Simulation summary

the reaction 2 RuCp2(g) + 3 SiH2I2(g) → Ru2Si3(s) + 10 C2H2(g) + 3 H2(g) + 3 I2(g) was studied in RPBE//rev-vdW-DF2 (remark: this method missed its lab check, putting depositions too far uphill), where its electronic reaction energy equals 20.28 eV, its reaction free energy with each gas at 1 bar (200 °C) equals 11.18 eV, its reaction free energy with each gas at 1 bar (300 °C) equals 9.49 eV and its reaction free energy with each gas at 1 bar (400 °C) equals 7.78 eV. the reaction Ni(EtCp)2(g) + Al(C2H5)3(g) → NiAl(s) + 2 cyclo[C(CHCH3)CHCHCHCH](g) + 3 C2H4(g) + 5/2 H2(g) was studied in RPBE//rev-vdW-DF2 (remark: this method missed its lab check, putting depositions too far uphill), where its electronic reaction energy equals 2.10 eV, its reaction free energy with each gas at 1 bar (200 °C) equals -2.13 eV, its reaction free energy with each gas at 1 bar (300 °C) equals -2.86 eV and its reaction free energy with each gas at 1 bar (400 °C) equals -3.59 eV. Within RPBE//rev-vdW-DF2, the reaction 1/2 [IrCl3]2(g) + 3/4 N2H4(g) → Ir(s) + 3/4 N2(g) + 3 HCl(g) (remark: this method missed its lab check, putting depositions too far uphill) is found to have an electronic reaction energy of -2.13 eV, a reaction free energy with each gas at 1 bar (200 °C) of -4.07 eV, a reaction free energy with each gas at 1 bar (300 °C) of -4.40 eV and a reaction free energy with each gas at 1 bar (400 °C) of -4.73 eV. Within rev-vdW-DF2, the reaction TaCl5(g) + 9 SiH3Cl(g) → TaSi2(s) + 7 SiH2Cl2(g) + 13/2 H2(g) (remark: this method missed its lab check, putting depositions too far uphill) is found to have an electronic reaction energy of -2.16 eV, a reaction free energy with each gas at 1 bar (200 °C) of -3.90 eV, a reaction free energy with each gas at 1 bar (300 °C) of -4.23 eV and a reaction free energy with each gas at 1 bar (400 °C) of -4.57 eV.